{"compound": "monoclinic I1 S2 Sb1 Sr1 (010) surface", "space_group": "No. 11", "system": "15.7 Å film", "method": "TASK", "electron affinity (EA) [eV]": 2.78}
{"compound": "tetragonal Cr1 Pd6 Pt1", "space_group": "No. 123", "system": "point defect V(Pd)^0 (site 2 of 2), 32-atom cell", "method": "r2SCAN", "density of electronic states g(E) within roughly 0.4 eV on either side of the Fermi level [states/eV per atom]": 1.203, "spin polarization near EF [%]": 38.68, "max. atomic spin moment ms [μ_B]": 3.484}